reaction Ru(CH2CHCH2)(CH2CHCH)(cod)* → Ru(CH2CHCH2)(cod)* + CH2CHCH* on Ru(0001), cod: 1,5-cyclooctadiene by RPBE//rev-vdW-DF2 → activation energy from the adsorbed reactant 0.48 eV
reaction Al(acac)(CH3)* → Al(CH3)* + acac* on Mo(110), acac: acetylacetonate by rev-vdW-DF2 (remark: this method missed its lab check; DFT didn't follow the whole path) → activation energy from the adsorbed reactant 0.66 eV